DFT results

Calculations on Ga1 O4 Sb1 (Cmmm, orthorhombic) with r²SCAN+rVV10 yield a ρ_calc of 6.62 g/cm^3 and a cohesive energy of 4.74 eV per atom. As measured, Ga1 O4 Sb1 (tetragonal, P42/mnm) has a density of 6.57 g/cm³ (powder, from lattice parameters, X-ray density).
With r2SCAN, we obtain for BaAl2Ge2 (I4/mmm) a ρ_calc of 4.70 g/cm^3, a formation energy with respect to competing phases of 11 meV atom⁻¹, a cohesive energy of 3.88 eV per atom and a total density of states (TDOS) at E_F of 0.19 per eV per atom.
Calculations on CaCu5-type LaCu₅ with r2SCAN yield a ρ_calc of 8.13 g/cm^3, a formation energy with respect to competing phases of -13 meV atom⁻¹, a cohesive energy of 4.04 eV per atom and a total density of states (TDOS) at E_F of 0.61 per eV per atom.
Calculations on Ba2NbO4 (I4/mmm) (no spin) with r²SCAN+rVV10 yield a ρ_calc of 6.43 g/cm^3, a cohesive energy of 6.32 eV per atom and a total density of states (TDOS) at E_F of 0.383 per eV per atom.
Calculations on Al3 Co1 Ni2 (P3̄m1, trigonal) with r2SCAN yield a ρ_calc of 6.07 g/cm^3, a formation energy with respect to competing phases of 12 meV atom⁻¹, a cohesive energy of 4.76 eV per atom and a total density of states (TDOS) at E_F of 0.28 per eV per atom.
With r2SCAN, we obtain for Ni12 Sn3 Te2 (I4mm, tetragonal) a ρ_calc of 9.26 g/cm^3, a formation energy with respect to competing phases of 23 meV atom⁻¹ and a cohesive energy of 4.26 eV per atom.
Calculations on Ba2 Nb1 O6 Sc1 (P4/mmm, tetragonal) with r2SCAN yield a ρ_calc of 6.01 g/cm^3, a formation energy with respect to competing phases of 58 meV atom⁻¹ and a cohesive energy of 6.51 eV per atom.
Calculations on Na3TaBr2F6 (P-1) with r²SCAN+rVV10 yield a ρ_calc of 3.90 g/cm^3, a formation energy with respect to competing phases of 38 meV atom⁻¹ and a cohesive energy of 4.55 eV per atom.
With r2SCAN, we obtain for Al1 Cu1 Te2 (Cmmm, orthorhombic) a ρ_calc of 4.97 g/cm^3 and a cohesive energy of 3.37 eV per atom. In experiments on Al1 Cu1 Te2 (chalcopyrite, I-42d), the density is 5.5 g/cm³.
Calculations on RbLiWO4 (I-4) with r2SCAN yield a ρ_calc of 4.31 g/cm^3, a formation energy with respect to competing phases of -12 meV atom⁻¹ and a cohesive energy of 5.48 eV per atom.
Calculations on Cl1 I1 Mg1 (P3̄m1, trigonal) with r²SCAN+rVV10 yield a ρ_calc of 3.69 g/cm^3, a formation energy with respect to competing phases of 71 meV atom⁻¹ and a cohesive energy of 3.16 eV per atom.
Calculations on Ta7Mo2Tl (P4/nmm) with r²SCAN+rVV10 yield a ρ_calc of 15.18 g/cm^3, a cohesive energy of 7.27 eV per atom and a total density of states (TDOS) at E_F of 0.82 per eV per atom.
Calculations on CuZnF3 (R-3c) with r2SCAN yield a ρ_calc of 5.39 g/cm^3, a formation energy with respect to competing phases of 176 meV atom⁻¹ and a cohesive energy of 3.53 eV per atom.
Calculations on As1 Ir1 Rh1 (F4̄3m, cubic) with r²SCANh yield a ρ_calc of 13.37 g/cm^3.
Calculations on Ni1 P1 W1 (Pnma, orthorhombic) with r2SCAN yield a ρ_calc of 12.42 g/cm^3, a formation energy with respect to competing phases of 90 meV atom⁻¹, a cohesive energy of 5.65 eV per atom and a total density of states (TDOS) at E_F of 0.81 per eV per atom.
With r²SCAN+rVV10, we obtain for NiFe2As2Te4 (P21/c) a ρ_calc of 7.91 g/cm^3, a formation energy with respect to competing phases of 55 meV atom⁻¹ and a cohesive energy of 3.56 eV per atom.